DFT results

## AlGaHgSe4 (I-4, no. 82)
PBEsol results
elastic Debye temperature: 211.0 K

## Ca2Hf3O8 (C2/m)
PBEsol results
elastic Debye temperature: 386.5 K

## Y2SiTe (P4/mmm, no. 123)
HSEsol results
elastic Debye temperature: 307.9 K

## Be2MgS3 (Cc, no. 9)
r2SCAN results
elastic Debye temperature: 563.0 K

## Li2RbCsS2 (P4mm, no. 99)
SG4 results
elastic Debye temperature: 239.1 K

## ZnPtIrTa (I-4m2, no. 119)
PBEsol results
elastic Debye temperature: 313.2 K

## Zr3MoPt2Si3 (Amm2)
PBEsol results
elastic Debye temperature: 428.4 K

## Ca2MgTeO6 (C2/m)
PBEsol results
elastic Debye temperature: 562.8 K

## PbTl2Br2I2 (C2/m, no. 12)
PBEsol results
elastic Debye temperature: 96.28 K

## Cu4CaBaSi4 (Cmmm, no. 65)
HSE06 results
elastic Debye temperature: 397.8 K

## PbMgLi2Se4 (I-4, no. 82)
PBEsol results
elastic Debye temperature: 175.1 K

## BiIn2AgI6 (R3, no. 146)
AM05 results
elastic Debye temperature: 73.45 K

## AlW2 (P-3m1, no. 164)
PBEsol results
elastic Debye temperature: 354.9 K

## Al5GaP6 (Pmm2, no. 25)
PET-OMAD-S (machine-learned potential) results
elastic Debye temperature: 488.7 K

## In2ScLuN4 (R-3m, no. 166)
PBEsol results
elastic Debye temperature: 499.6 K

## Al3CoRu2 (Cmmm, no. 65)
HISS results
elastic Debye temperature: 620.1 K